First-principles data

At the r2SCAN+rVV10 level, the etch step (*N)2(*NH)SiCl + HF(g) + NH3(g) → (*N)(*NH)SiClF + *NH + NH3(g) (HF breaking the Si-N back bond (to *N), with NH3 as the proton's relay) on Cl/NH-terminated β-Si₃N₄(0001) (6.0 Cl/nm², 6.0 NH/nm²) (A_cell = 1.50 nm²) shows a product Si-F bond length (new bond) of 1.59 Å and a product N-H bond length (new bond) of 1.02 Å.